DFT results

crystal & case & method & remark & result \\
\hline
BCl$_{3}$ on AlN(0001) where each top Al atom carries either NH$_{2}$ (three in four) or NH$_{3}$ (one in four) & molecular adsorption, coverage 1.00 nm⁻² & rev-vdW-DF2//r2SCAN+rVV10 & not checked against measurements; the slab has an unscreened polarization field & adsorption energy E$_{ads}$ (negative = exothermic) -0.80 eV \\
CH$_{3}$Br on N/Ti-terminated TiN(100) & - & detailed balance with unit sticking on optB88-vdW//rev-vdW-DF2 & the same calculation in rev-vdW-DF2 missed its lab check on binding energies & log10 of the thermal desorption rate constant k$_{des}$ in s⁻¹ at 200 °C 9.6; log10 of the thermal desorption rate constant k$_{des}$ in s⁻¹ at 300 °C 10.4; log10 of the thermal desorption rate constant k$_{des}$ in s⁻¹ at 400 °C 11.0 \\
the gas-phase reaction TaCl2(NH2)3 → TaCl2(NH2)2 + NH2 & - & a collision-limit estimate on PBE0-D3(BJ) & not checked against measurements & log10 of an upper bound on the high-pressure rate constant in s⁻¹ at 200 °C -18.6; log10 of an upper bound on the high-pressure rate constant in s⁻¹ at 300 °C -12.1; log10 of an upper bound on the high-pressure rate constant in s⁻¹ at 400 °C -7.5 \\
aniline adsorbed on bare NiSi(010), in the setting Pnma, whose b is the shortest axis & molecular adsorption, coverage 0.89 nm⁻² & rev-vdW-DF2 & may include a relaxation of the slab itself; the thin slab distorts; the surface is metastable, as it has a lower form & d$_{min}$(C_ads-Ni_surf) 2.12 Å \\
the gas-phase ion-pair formation e⁻ + PH2(NEt2) → PH2⁻ + NEt2⁺ (rearranged) + e⁻ & - & ωB97M-V//ωB97X-D3(BJ) & not checked against measurements & E$_{th}$ (thermochemical, 0 K) 6.63 eV \\
gallium zinc oxide (amorphous, 1 Ga per 5 Zn) & O atom (neighbours Ga at 1.91 Å (which has 3 O), Zn at 2.02 Å (4 O), Zn at 2.03 Å (4 O), Zn at 2.05 Å (4 O); 3.2 Å from the defect) at an O vacancy (charge +1; the missing O was bonded to 2 Ga and 1 Zn; nearest metals Ga at 1.6 Å, Zn at 1.8 Å, Ga at 2.1 Å, Zn at 3.4 Å and Zn at 3.4 Å) & HSE06 on r2SCAN geometries & not checked against measurements; a learned potential made the glass; this form is never the stable one in HSE06 & contact hyperfine parameter for O-17 -40.8 MHz; ¹⁷O HFC tensor principal value of least magnitude -28.6 MHz; ¹⁷O HFC tensor principal value of intermediate magnitude -28.9 MHz; oxygen-17 principal hyperfine parameter A of largest magnitude -64.7 MHz \\
amorphous Si$_{3}$N$_{4}$ with surface densities of 4.3 NH$_{2}$ and 4.3 NH per nm² & reaction ZrCp(NMe2)3 → ZrC11H23N3* (in which the surface's N-Si bond parts; ZrCp(NMe2)3 = (cyclopentadienyl)tris(dimethylamido)zirconium), cell footprint 1.16 nm² & r2SCAN+rVV10 & one patch of a glass that a learned potential made; the slab has a lower form & d$_{TS}$(N–Si) of the bond formed in the reaction 2.48 Å; d$_{TS}$(N–Si) of the bond cleaved in the reaction 2.35 Å; lower limit of the transition-state imaginary frequency 237 cm⁻¹ \\
HfI$_{3}$* → HfI$_{2}$* + I* on Si-terminated HfSi(210) (b < c < a) & - & harmonic transition-state theory on rev-vdW-DF2 & this method missed its lab check on barriers & base-10 logarithm of the forward reaction rate constant in s⁻¹ at 200 °C 6.9; base-10 logarithm of the forward reaction rate constant in s⁻¹ at 300 °C 7.8; base-10 logarithm of the forward reaction rate constant in s⁻¹ at 400 °C 8.5; log10 of the backward rate constant in site⁻¹ s⁻¹ at 300 °C and unit coverages 12.7 \\
hydroxylated wurtzite ZnO(0001), with 5.6 bridging OH per nm² & reaction O-H* + GaMe3 → O-GaMe2* + CH4 (first ligand exchange), 1.08 nm² cell & r2SCAN+rVV10 & this method missed its lab check on barriers; the polar slab has an unscreened field & ΔE$_{TS}$ with reactants at infinite separation as reference -0.32 eV; E$_{b}$,rev referenced to the adsorbed products 1.93 eV \\
cubic BN & $\mathrm{C_{N}}$, charge 0, spin 1/2, about C3v symmetry, nucleus: B with 4 N at 1.56 to 1.58 Å, 4.03 Å from the atom with the most spin, mean of 3 alike & PBEsol on HSE06 geometries & - & isotropic ¹¹B hyperfine coupling constant 2.54 MHz; dipolar hyperfine coupling T of ¹¹B (A∥ = a$_{iso}$ + 2T) 1.64 MHz; ¹¹B quadrupolar coupling constant C$_{Q}$ 0.22 MHz; local spin population from Voronoi analysis 0.011 electrons \\
Mn interstitial inside the layer of free-standing monolayer 2H-WSe$_{2}$ & - & rev-vdW-DF2 & the same atoms are lower as another defect; not checked against measurements & ΔH$_{f}$ for q = 0 with α-Mn as the reservoir 3.50 eV \\
bare Ru(0001) & reaction [C6H17NSi2]H* + Ru(EtCp)2 → [C6H17NSi2]Ru(EtCp)* + EtCpH (Ru(EtCp)2 = bis(ethylcyclopentadienyl)ruthenium) at a full inhibitor layer of hexamethyldisilazane (bound by SiMe3(NHSiMe3) → Si2C6H18N* + ½ H2; 1.9 per nm²), 1.57 nm² cell, gas at 10 Pa & transition-state theory on rev-vdW-DF2//r2SCAN+rVV10 & not checked against measurements; with estimated vibrations & log10 of the net turnover frequency in s⁻¹ at 150 °C, neglecting competing reactions -28.6; log10 of the net turnover frequency in s⁻¹ at 250 °C, neglecting competing reactions -22.9; log10 of the net turnover frequency in s⁻¹ at 350 °C, neglecting competing reactions -19.0 \\